{"compound": "cubic scandium sesquioxide", "system": "hydrogen–hydrogen complex (Hᵢ–Hᵢ), charge 0, atom: Sc with 6 O at 2.10 to 2.18 Å and 2 H at 2.22 to 2.28 Å, 2.2 Å from the defect", "method": "r2SCAN meta-GGA", "Sc Bader charge q (ground state) [e]": 2.08, "Bader charge difference Δq of Sc (defective minus pristine crystal) [e]": 0.00}
{"compound": "F-modified α-Al₂O₃(0001) (O → 2 F, 0.7 nm⁻², from the bare surface)", "system": "recoil ejection of F from the surface, individual trajectory of fluorine recoiling perpendicularly outward from 2.33 Å below the slab's highest atom, initial kinetic energy 14.97 eV, 3 F–Al bonds to the surface, 0 K, 1.37 nm² cell", "method": "r²SCAN molecular dynamics", "kinetic energy of the fluorine atom's motion normal to the surface at 43.19 fs into the trajectory [eV]": 2.86, "kinetic energy of the fluorine atom's motion normal to the surface at 52.34 fs into the trajectory [eV]": 2.45}
{"compound": "near-interface Ga dangling bond with three N back-bonds at SiO₂/GaN(11̄00)", "system": "0.7 Å into the GaN from interface 2, total charge 0, reaction: Ga• + HF → Ga-F + H", "method": "LC-ωPBE", "remark": "one path at one site in one model; an end point may not be fully relaxed; not checked against measurements", "reaction energy, ΔE [eV]": 0.64}
{"compound": "(0001) face of GaN with three quarters of its outermost gallium atoms bound to OH and the remainder to H₂O", "system": "Si atom (in SiH3; bonded to 3 H, and to O of the surface) of the adsorbed product of the step O-H* + SiH3(NiPr2) → O-SiH3* + HNiPr2, surface concentration Γ = 0.95 nm⁻²", "method": "HSE06 ΔSCF on r²SCAN+rVV10 geometries", "remark": "not checked against measurements; the slab has an unscreened polarization field; the surface is metastable, as it has a lower form; the product may have lower forms", "Si 2p3/2 CLS (reference: Si bonded to 3 H and N in SiH₃(NiPr₂) gas) [eV]": -0.57}
{"compound": "perovskite (BaTiO₃)_8 containing 2 Ba-site La and 2 Ti-site Ga", "system": "one fully relaxed SQS supercell, Cm symmetry, apc ≤ bpc ≤ cpc", "method": "PBEsol on r²SCAN+rVV10 geometries", "remark": "not checked against measurements", "mean Born effective charge Z*aa of La [e]": 4.38, "mean Born effective charge Z*bb of La [e]": 4.19, "average Born effective charge of La along the c axis [e]": 4.19, "mean Born effective charge Z*aa of Ba [e]": 2.80, "mean Born effective charge Z*bb of Ba [e]": 2.86, "average Born effective charge of Ba along the c axis [e]": 2.86}
{"compound": "beta-trisilicon tetranitride", "space_group": "P6₃/m", "system": "iridium in an interstitial position (Irᵢ), charge 0, spin 1/2, about C1 symmetry, nucleus: Si with 4 N at 1.73 to 1.75 Å, 3.18 Å from the atom with the most spin", "method": "PBEsol on HSE06 geometries", "remark": "the isotropic part lacks core polarization", "²⁹Si a_iso [MHz]": 1.66, "²⁹Si anisotropic hyperfine parameter b (with A∥ = a + 2b) [MHz]": -0.43}
{"compound": "amorphous Ga-Zn-O with Ga:Zn = 1:1", "system": "13 O atoms (those within 4 Å of the defect) at interstitial H (charge -1; as H on metal; nearest metals Zn at 1.6 Å, Zn at 2.0 Å, Zn at 3.2 Å, Ga at 3.2 Å and Zn at 3.5 Å)", "method": "r2SCAN meta-GGA", "remark": "not checked against measurements; a learned potential made the glass; usually not the lowest form at this charge; without the cell's charged background, about 0.2 eV higher per unit of positive charge", "mean O 1s binding energy shift in the initial-state approximation, relative to the same atoms without the defect [eV]": -0.09}
{"compound": "clean (100)-oriented TiN surface", "system": "surface Ti atom (bonded to 5 N and H, and to Si of the adsorbate; 0.1 Å below the adsorbate-free surface's top heavy atom) beside the adsorbed product of the step SiH3(NiPr2) → SiH3* + NiPr2*, surface concentration Γ = 0.86 nm⁻²", "method": "PBEsol ΔSCF on r²SCAN+rVV10 geometries", "remark": "its lab check passed, but had no case like this; the product may have lower forms", "ΔBE(Ti 2p3/2) vs. the substrate peak [eV]": 0.09}
{"compound": "O interstitial near the amorphous Al₂O₃/bixbyite In₂O₃(001) interface", "system": "0.0 Å into the amorphous Al2O3 from interface 2, bonded to 1 Al + 1 In + 1 O at charge +2, bonded to 4 In at charge -2", "method": "HSE06 hybrid DFT", "remark": "one site in one model; not converged with the cell's size; this method missed its lab check", "ε(+2/0) relative to the valence band maximum of bixbyite In₂O₃ [eV]": 1.35, "transition level below conduction band of bixbyite In2O3 (+2/0) [eV]": 1.25, "(+2/0) charge transition level above the VBM of amorphous Al₂O₃ [eV]": 0.89, "CTL (+2/0) depth below the a-Al₂O₃ CBM [eV]": 4.55}
{"compound": "Si₃H₈* → SiH₃SiH₂* + SiH₃* on Si-terminated NbSi₂(101̄2) with 7.8 CH₃ nm⁻² preadsorbed", "system": "supercell area of 1.53 nm²", "method": "r²SCAN+rVV10//rev-vdW-DF2", "remark": "the same calculation in rev-vdW-DF2 missed its lab check on clean surfaces' barriers; the surface itself rearranges; it may split as it lands; the saddle has no imaginary mode on a rigid slab; the layer rearranges into a higher form than its reference, and a lower one may exist; may include a further rebuilding of the surface; further bonds break past the saddle", "forward activation barrier from the adsorbed reactant [eV]": 1.18}
{"compound": "O-vacancy defect near the interface of an amorphous Al₂O₃ film on amorphous SiO₂", "system": "5.2 Å deep in a-Al₂O₃, measured from interface 1", "method": "HSE06 hybrid DFT", "remark": "one site in one model; a metastable level; the glass itself may hold the carrier; includes a wider rearrangement of the stack; the carrier is trapped on other atoms nearby; a lower structure may be missing; this method missed its lab check", "(+2/+1) charge transition level above the VBM of amorphous Al₂O₃ [eV]": 4.83}
{"compound": "Si–Ge bond oxidation reaction between Si(OH)₃-GeH₃ (cluster representation of SiGe) and the aqueous H₂O₂/HCl system", "system": "microsolvated by 3 additional waters, 1 M etchant with its components preassociated, oxidation via a stepwise route", "method": "r²SCAN-D4/SMD//B3LYP-D4", "remark": "this method missed its lab check; the change with temperature is unreliable; ωB97M-V's barriers for Ge and SiGe are far above those from measured etch rates", "log10 k (Eyring, per bond, k in s⁻¹, 80 °C, 1 M preassociated etchant)": 3.8}